Pd₂VGe₃ (#26) (no spin) was studied in r2SCAN meta-GGA, where its E_form equals -0.34 eV atom⁻¹.

Within r2SCAN meta-GGA, CoWB (#62) is found to have an E_form of -0.37 eV atom⁻¹.

MoAlO₃ (#148) was studied in r2SCAN meta-GGA, where its E_form equals -2.55 eV atom⁻¹.

HfO₂ (hafnium dioxide) (#162) was studied in r2SCAN meta-GGA, where its E_form equals -3.66 eV atom⁻¹. In experiments on HfO2 (phase not stated), the formation enthalpy is -271.5 kcal/mol (298 K).

Within r2SCAN meta-GGA, Fe6SiAs2 (P-62m) is found to have an E_form of -0.05 eV atom⁻¹.

SnPtTe (#29) was studied in r2SCAN meta-GGA, where its E_form equals -0.57 eV atom⁻¹.

Within r2SCAN+rVV10, Ru₂SiO₇ (#4) is found to have an E_form of -1.64 eV atom⁻¹.

Within r2SCAN+rVV10, TaAgSb₂Te₆ (#2) (no spin) is found to have an E_form of -0.17 eV atom⁻¹.